Computed values

Task: estimate the Boltzmann equation in r2SCAN result for ZrO2 in Pbcn (temperature: 300).
Answer: κl,avg at T = 300 K (r²SCAN) 7.39 W/mK
As measured, ZrO2 (phase not stated) has a thermal conductivity of 2 W/(m K) (273 to 1473 K).

Q: What does Boltzmann equation in r2SCAN give for tetragonal Ra2IBrF2 in P4/nmm?
A: The κl,avg at T = 300 K (r²SCAN) is 1.28 W/mK.

Q: What does Boltzmann equation in r2SCAN give for Zr2Pd2GaBi in P-4m2 (temperature: 300)?
A: The κl,avg at T = 300 K (r²SCAN) is 8.29 W/mK.

Q: What does Boltzmann equation in r2SCAN give for orthorhombic Ir2S3 in Pbcn?
A: The κl,avg at T = 300 K (r²SCAN) is 27.8 W/mK.

Q: What does Boltzmann equation in r2SCAN give for cubic PtTiSi in F-43m (temperature: 300)?
A: The κl,avg at T = 300 K (r²SCAN) is 28.9 W/mK.

Q: What does Boltzmann equation in r2SCAN give for trigonal LuLi3As2 in P-3m1 (temperature: 300)?
A: The κl,avg at T = 300 K (r²SCAN) is 3.87 W/mK.

Q: What does Boltzmann equation in r2SCAN give for trigonal MgAs2O6 in P-31m (temperature: 300)?
A: The κl,avg at T = 300 K (r²SCAN) is 19.5 W/mK, the smallest principal value of the lattice thermal conductivity tensor at 300 K from the Boltzmann transport equation with r²SCAN is 9.31 W/mK, the lattice thermal conductivity anisotropy ratio κ_max/κ_min at 300 K (BTE, r2SCAN) is 2.65, the average frequency-normalised phonon linewidth at 300 K (Boltzmann transport, r2SCAN) is 0.9 % and the off-diagonal fraction κOD/κL at 300 K (BTE, r2SCAN) is 1 %.

Q: What does Boltzmann equation in r2SCAN give for tetragonal PdBeS2 in P-4m2 (temperature: 300)?
A: The κl,avg at T = 300 K (r²SCAN) is 36.1 W/mK.